Q: What does ωB97M-V/SMD//B3LYP-D4 with no outer waters give for the aqueous equilibrium [Fe(CN)(H2O)5]²⁺ + CN⁻ ⇌ [Fe(CN)2(H2O)4]⁺ + H2O (ligand, in any protonation state: cyanide) (remark: this method missed its lab check; the method's mean absolute error on like measurements is 9.3 log units)?
A: The log10 K_assoc at T = 25 °C is 10.1 and the ΔG°_rxn(25 °C) is -57.7 kJ mol⁻¹.

Q: What does ωB97M-V/SMD//B3LYP-D4 with 12 explicit outer waters give for the reaction [Co(H2O)6]³⁺ + C6H4N3⁻ ⇌ [Co(C6H5N3)(OH)(H2O)4]²⁺ + H2O in aqueous solution (ligand, in any protonation state: benzotriazole) (remark: this method missed its lab check; the method's mean absolute error on like measurements is 2.5 log units)?
A: The log10 K_assoc at T = 25 °C is 10.4 and the ΔG°_rxn(25 °C) is -59.5 kJ mol⁻¹.

Q: What does ωB97M-V/C-PCM//B3LYP-D4 with no outer waters give for the aqueous complexation reaction [Ru(C2H3N3)(H2O)5]2+ + C2H3N3 = [Ru(C2H3N3)2(H2O)4]2+ + H2O (ligand, in any protonation state: 1,2,4-triazole) (remark: the same calculation in ωB97M-V/SMD missed its lab check)?
A: The log10 K_assoc at T = 25 °C is 7.7.

Q: What does ωB97M-V/SMD//B3LYP-D4 with no outer waters give for the substitution of H2O in [Mn(H2O)6]²⁺ by I⁻ to give [MnI(H2O)5]⁺ in water (remark: this method missed its lab check; the method's mean absolute error on like measurements is 9.3 log units)?
A: The log10 K_assoc at T = 25 °C is 3.8 and the ΔG°_rxn(25 °C) is -21.8 kJ mol⁻¹.

Task: estimate the r2SCAN-D4/SMD//B3LYP-D4 with no outer waters result for the reaction [Ga(C2H3O2)2(H2O)4]⁺ + C2H3O2⁻ ⇌ [Ga(C2H3O2)3(H2O)3] + H2O in water (ligand, in any protonation state: acetate) (remark: the same calculation in ωB97M-V/SMD missed its lab check; the method's mean absolute error on like measurements is 10.1 log units).
Answer: log10 K_assoc at T = 25 °C 10.4

Task: estimate the PBE0-D3(BJ)/SMD//B3LYP-D4 with 12 explicit outer waters result for the reaction [La(H2O)9]³⁺ + C2H4O7P2⁴⁻ = [La(C2H4O7P2)(H2O)5]⁻ + 4 H2O in water (ligand, in any protonation state: 1-hydroxyethane-1,1-diphosphonate) (remark: the same calculation in ωB97M-V/SMD missed its lab check; the method's mean absolute error on like measurements is 3.3 log units).
Answer: log10 K_assoc at T = 25 °C 19.2

Task: estimate the ωB97M-V/SMD//B3LYP-D4 with 12 explicit outer waters result for the aqueous equilibrium [Bi(SO4)(H2O)6]⁺ + SO4²⁻ ⇌ [Bi(SO4)2(H2O)6]⁻ (ligand, in any protonation state: sulfate) (remark: this method missed its lab check; the method's mean absolute error on like measurements is 2.5 log units).
Answer: log10 K_assoc at T = 25 °C 4.3 and ΔG°_rxn(25 °C) -24.5 kJ mol⁻¹

Q: What does r2SCAN-D4/SMD//B3LYP-D4 with no outer waters give for the reaction [Ba(H2O)9]²⁺ + C3H2O4²⁻ ⇌ [Ba(C3H2O4)(H2O)8] + H2O in aqueous solution (ligand, in any protonation state: malonate) (remark: the same calculation in ωB97M-V/SMD missed its lab check; the method's mean absolute error on like measurements is 10.1 log units)?
A: The log10 K_assoc at T = 25 °C is 5.2.